Computed values

DFT-LDA gives Sr3Ti2O7 (Ruddlesden-Popper) ((001) film at +0.5% biaxial strain, space group I4/mmm, the ideal Ruddlesden-Popper cell's axes a ≤ b) (remark: the same calculation in r2SCAN+rVV10 missed its lab check; r2SCAN+rVV10 missed a lab check of how strain shifts anatase's soft mode) a ratio of the soft-mode dielectric strength to the ionic permittivity along a of 0.58 and a soft-mode fraction of the ionic dielectric constant along b of 0.58. DFT-LDA predicts that Ba3Ti2O7 (Ruddlesden-Popper) ((001) film at -2% biaxial strain, space group I4/mmm, the ideal Ruddlesden-Popper cell's axes a ≤ b) (remark: the same calculation in r2SCAN+rVV10 missed its lab check; r2SCAN+rVV10 missed a lab check of how strain shifts anatase's soft mode) has a ratio of the soft-mode dielectric strength to the ionic permittivity along a of 0.97 and a soft-mode fraction of the ionic dielectric constant along b of 0.97.